Q: What does PBEsol ΔSCF on r²SCAN+rVV10 geometries give for a surface Hf atom (bonded to 6 O; 2.3 Å below the adsorbate-free surface's top heavy atom) beside intact adsorbed Hf(NEtMe)4 on hydroxylated monoclinic HfO2(-111), with 2.3 terminal OH, 2.3 bridging OH and 2.3 H2O per nm² (coverage 0.76 per nm²) (remark: its lab check passed, but had no case like this; at best metastable, as a reacted form is lower; a bond of the surface opens; less sure for a transition metal in a compound)?
A: The ΔBE(Hf 4f7/2) vs. the substrate peak is 0.03 eV.